DFT results

r2SCAN+rVV10 predicts that the etch step (*Ge)2(*GeBr)GeBr + H2O(g) + H2O(g) → (*Ge)2(*GeBr)Ge(OH) + HBr(g) + H2O(g) (H2O replacing Br, with a second H2O as the proton's relay) on Ge(100)-(2×1), with one Br on each dimer atom (1.28 nm² cell) (remark: the saddle may be that of another motion) has an outward dipole moment of the cell at the TS relative to the unreacted surface of -0.05 e Å, a q_Hirshfeld(reacting Ge, TS) of 0.18 e and a q_Hirshfeld(reacting Br, TS) of -0.25 e.